According to LDA (VWN), Sn3S4Te2 (No. 164) has a density of states N(E) averaged over approximately EF ± 0.2 eV of 0.388 states/eV per atom.
According to HSE06, the tungsten aluminum germanide W6AlGe (No. 200) has a density of states N(E) averaged over approximately EF ± 0.2 eV of 0.393 states/eV per atom, a polycrystalline shear modulus in the Voigt-Reuss-Hill approximation of 156.3 GPa, a Young's modulus (Voigt–Reuss–Hill average) of 396.3 GPa, a second-order elastic constant C11 of 567.3 GPa, a second-order elastic constant C12 of 143.3 GPa and a second-order elastic constant C44 of 127.2 GPa.
According to mBEEF, 2H-niobium diselenide (under biaxial strain of +1.5% in the (0001) plane) has a density of states N(E) averaged over approximately EF ± 0.2 eV of 0.973 states/eV per atom.
At the WC level, BaPt3Ga4 (P4/mmm) shows a density of states N(E) averaged over approximately EF ± 0.2 eV of 0.469 states/eV per atom.
According to LDA, titanium monosulfide (No. 194) (applied [11-20]–[1-100] shear of +3%) has a density of states N(E) averaged over approximately EF ± 0.2 eV of 0.534 states/eV per atom, an average Fermi velocity of 2.785 10⁵ m/s, an E_strain of 2.493 meV/atom and a τ of 2.111 GPa.
At the MS-PBEl level, the Ta-Mo compound TaMo2 (No. 63) (at the lattice parameters of WMo2) shows a density of states N(E) averaged over approximately EF ± 0.2 eV of 0.480 states/eV per atom.
According to r2SCAN+rVV10, RbCd4P2Bi (No. 166) has a density of states N(E) averaged over approximately EF ± 0.2 eV of 0.087 states/eV per atom.
At the HSE06 level, the V-Au compound V8Au (No. 139) shows a density of states N(E) averaged over approximately EF ± 0.2 eV of 0.692 states/eV per atom.
At the HSE06 level, the Mg-W-Rh compound Mg2WRh3 (No. 123) shows a density of states N(E) averaged over approximately EF ± 0.2 eV of 0.514 states/eV per atom.
At the r2SCAN+D3(BJ) level, the Sc-Pd-Ag-Ga compound ScPd2AgGa2 (No. 164) shows a density of states N(E) averaged over approximately EF ± 0.2 eV of 0.393 states/eV per atom.
According to HSE12s, the Y-Pd-Au-Ag compound YPdAuAg (No. 119) has a density of states N(E) averaged over approximately EF ± 0.2 eV of 0.428 states/eV per atom and an average Fermi velocity of 5.546 10⁵ m/s.
According to WC, PdInNiSn2 (P3m1) has a density of states N(E) averaged over approximately EF ± 0.2 eV of 0.513 states/eV per atom.
According to MS2, the Y-Au-In compound YAu2In2 (No. 139) has a density of states N(E) averaged over approximately EF ± 0.2 eV of 0.473 states/eV per atom.
According to HISS+SOC, the Zn-Pd-Cu compound ZnPd2Cu (No. 225) has a density of states N(E) averaged over approximately EF ± 0.2 eV of 0.117 states/eV per atom.
According to HISS, the Cu-Au-Sn compound CuAuSn (No. 107) has a density of states N(E) averaged over approximately EF ± 0.2 eV of 0.226 states/eV per atom.
According to HISS, the hafnium zirconium vanadium nitride Hf2ZrVN4 (No. 99) (remark: not the ground state) has a density of states N(E) averaged over approximately EF ± 0.2 eV of 0.187 states/eV per atom and an electron spin polarization in an energy window around EF of 6.16 %.
At the BEEF-vdW level, Nb4InB2P (P-6m2) shows a density of states N(E) averaged over approximately EF ± 0.2 eV of 0.253 states/eV per atom.
At the r2SCAN+D3(BJ) level, the hafnium tin selenide HfSnSe4 (No. 10) shows a density of states N(E) averaged over approximately EF ± 0.2 eV of 0.158 states/eV per atom.
At the r²SCAN level, alpha-ThSi2-type lanthanum digermanide (No. 141) (uniaxially strained by +1.5% along [001]) (remark: doubtful) shows a density of states N(E) averaged over approximately EF ± 0.2 eV of 0.359 states/eV per atom.
According to AM05, the Ti-Nb-In compound Ti3NbIn2 (No. 123) (under 10 GPa) has a density of states N(E) averaged over approximately EF ± 0.2 eV of 0.691 states/eV per atom.
According to HSE06, BaCa2Y (P4/mmm) has a density of states N(E) averaged over approximately EF ± 0.2 eV of 1.144 states/eV per atom and an average Fermi velocity of 1.753 10⁵ m/s.
At the rVV10 level, 1T-TaSe2 (P-3m1) shows a density of states N(E) averaged over approximately EF ± 0.2 eV of 0.555 states/eV per atom and an average Fermi velocity of 4.924 10⁵ m/s.
At the PBEsol level, the Mg-V-Rh compound MgV2Rh3 (No. 123) shows a density of states N(E) averaged over approximately EF ± 0.2 eV of 1.120 states/eV per atom, a polycrystalline shear modulus in the Voigt-Reuss-Hill approximation of 77.88 GPa, a Young's modulus (Voigt–Reuss–Hill average) of 204.3 GPa, a second-order elastic constant C11 of 290.4 GPa, a second-order elastic constant C12 of 112.3 GPa and a second-order elastic constant C13 of 145.9 GPa.
According to LDA (VWN), Ni3PtN (Pm-3m) has a density of states N(E) averaged over approximately EF ± 0.2 eV of 1.446 states/eV per atom.